Computed values

When the reaction Rh(hfac)(CO)2* + O* → Rh(hfac)(CO)* + CO2* on Rh(211) precovered with 5.6 O per nm² (1.78 nm² cell, hfac: hexafluoroacetylacetonate) is calculated with rev-vdW-DF2 (remark: the barrier may be too high, as the path starts above the reactants' lowest state; the barrier may be too low, as DFT didn't follow the whole path), the transition-state Rh–C bond length for the bond being broken is 2.00 Å, the d(C–O) at the transition state for the incipient bond is 1.66 Å, the imaginary frequency of the transition state (magnitude, rigid slab) is 343 1/cm, the Q_ads^TS (Bader, net) is -1.09 e and the ΔZPE‡ (forward) is -0.07 eV.